First-principles data

Ir2Zn2B [P4/mbm], (100) surface, 5.7 Å film
functional: DFT (PBEsol)
density of states within about 0.2 eV of the Fermi level: 0.515 states/eV per atom

orthorhombic Ti2ZrGeO8 [C222], neutral Ti antisite on the Zr site (TiZr), 72-atom cell, chemical potentials of the pure elements
functional: r2SCAN+D3(BJ)
formation energy: 0.83 eV

trigonal Al2GaN2As [P3m1], Cd substituting for Al (CdAl) (site 3 of 4), 1 of 16 replaced
functional: DFT (r2SCAN)
density of states within about 0.4 eV of the Fermi level: 0.066 states/eV per atom

monoclinic TiSTe [P2/m], 2D sheet, 2-layer
functional: DFT (LDA)
work function: 5.22 eV

La3Pd3Ge [Imm2], (010) surface, 6.5 Å film
functional: DFT (PBEsol)
surface energy: 1.16 J/m²

hexagonal Zn3PtSc3Si2 (10-10) [P-62m], film 11.3 angstroms in thickness
functional: hybrid DFT (HSE06)
work function: 3.33 eV

orthorhombic PtCs2P2 [Cmcm], neutral vacancy on the Cs sublattice (VCs) (14-fold site), supercell of 30 atoms
functional: DFT (r2SCAN)
mean outward shift of the defect site's first shell of neighbours: -0.059 Å
largest shift of a host atom: 0.471 Å

Al3Ga5P4As4 [P-1]
functional: DFT (r2SCAN)
density of states within about 0.4 eV of the Fermi level: 0.292 states/eV per atom

hexagonal Ni2W [P6/mmm]
functional: MACE-MPA-0 (machine-learned potential)
volume: 12.4 Å³ per atom

AgGaTe2 [P21/c], (010) surface, 4.1 Å film
functional: DFT (r2SCAN)
ionization potential: 5.62 eV

monoclinic Cu2Li2TeO6 [C2/m], neutral vacancy on the Cu sublattice (VCu), supercell of 33 atoms
functional: RS-DDH
remark: doubtful
calculated widest gap near the Fermi level: 0.993 eV

monoclinic ZrHf2S4Se2 [C2], 2D sheet, number of layers: 1
functional: r2SCAN+D3(BJ)
ionization potential: 6.42 eV

tetragonal KCsS [P4/nmm]
functional: DFT (PBEsol)
elastic Debye temperature: 156.4 K

Fe6NiGaN2 [Fm-3m]
functional: DFT (r2SCAN)
density of states within about 0.4 eV of the Fermi level: 0.779 states/eV per atom
spin polarisation near the Fermi level: -72.85 %
largest spin moment on one atom: 2.444 μB

hexagonal In3CuCa3Si2 (10-10) [P-62m], film 6.2 angstroms in thickness
functional: HSE03
calculated band gap: 0.00 eV

Sc2S [P63mc], Cl substituting for S, 1 in 8
functional: r2SCAN+D3(BJ)-ATM
remark: doubtful: the average over energy may be far from the value at the Fermi level itself, and can even change the other way
density of states within about 0.4 eV of the Fermi level: 0.908 states/eV per atom

cubic NiRuHfSc [F-43m], Co substituting for Ru (CoRu), 1 of 8 replaced
functional: DFT (r2SCAN)
substitution energy: 1.06 eV

rhombohedral HfCaSb2 [R-3m]
functional: DFT (r2SCAN)
volume: 28.0 Å³ per atom

monoclinic GaPt2Pd4La2 [C2/m]
functional: DFT (r2SCAN)
density: 11.25 g/cm³
mean distance to the nearest neighbour: 2.634 Å
lattice constant a: 9.861 Å
lattice constant b: 5.748 Å
lattice constant c: 6.248 Å
β of the conventional cell: 104.2 °

tetragonal tetraberyllium boride [P4/nmm], neutral B antisite on the Be site (BBe) (11-fold site), supercell of 40 atoms
functional: DFT (PBEsol)
density of states within about 0.4 eV of the Fermi level: 0.097 states/eV per atom

AgSnMnTe3, (001) film, about 9 Å thick (on the ordered crystal's own axes), with S for the outermost Te
functional: DFT (r2SCAN)
work function: 5.16 eV

CsGeSbBr6 [P312]
functional: DFT (PBEsol)
lowest optical phonon at the zone centre (negative if imaginary): 14.24 cm⁻¹

cubic AlYLaMg (1 1 0) [F-43m], film 7.9 angstroms in thickness
functional: DFT (PBEsol)
surface energy: 1.06 J/m²

ZrNbNiP [P21/m]
functional: DFT (r2SCAN)
lattice constant a: 5.148 Å
lattice constant b: 3.567 Å
lattice constant c: 7.214 Å
density: 7.324 g/cm³
mean distance to the nearest neighbour: 2.434 Å
β of the conventional cell: 110.4 °

rhombohedral potassium trifluorostannate(II) [R-3], O substituting for F (OF), 16.7% O substitution
functional: DD-r2SCANH
remark: doubtful
calculated widest gap near the Fermi level: 4.046 eV

Ba5Sb4 [Cmce], (001) surface, 9.0 Å film
functional: DFT (r2SCAN)
calculated smallest direct gap: 1.327 eV

tetragonal PtMg2SrSi (1 0 0) [I4mm], film 8.8 angstroms in thickness
functional: SCAN+rVV10
remark: doubtful: it includes the strain energy of another functional's geometry
surface energy: 1.19 J/m²

monoclinic Rb2H2Te (0 1 0) [C2/c], film 5.9 angstroms in thickness
functional: DFT (LDA)
ionization potential: 3.53 eV

Heusler InPd2Gd (1 1 0), film 7.1 angstroms in thickness
functional: DFT (r2SCAN)
density of states within about 0.2 eV of the Fermi level: 0.566 states/eV per atom
spin polarisation near the Fermi level: -7.24 %
largest spin moment on one atom: 6.871 μB

Pt2Rh, thin film exposing the (001) face, ≈12-Å-thick layer
functional: hybrid DFT (HSE06)
calculated band gap: 0.00 eV

orthorhombic GaCsH4 [Pnma], neutral native Cs interstitial (Cs_i), 48-atom cell, chemical potentials of the pure elements
functional: MACE-MPA-0 (machine-learned potential)
formation energy: 0.72 eV

NiAs-type IrSn [P63/mmc], Bi substituting for Ir, 16.7% Bi
functional: WC+SOC
density of states within about 0.4 eV of the Fermi level: 0.539 states/eV per atom